DFT results

We ran DFT (r2SCAN) on Hf2 N1 Nb1 (space group Cmmm, no. 65) and found that its electronic density of states near the Fermi level (within about 0.2 eV) is 0.463 states/eV per atom, its ⟨v_F⟩ is 3.938 10⁵ m/s, its Drude plasma energy ħω_p averaged over directions is 3.914 eV and its direction-averaged ρλ is 15.80 10⁻¹⁶ Ω m².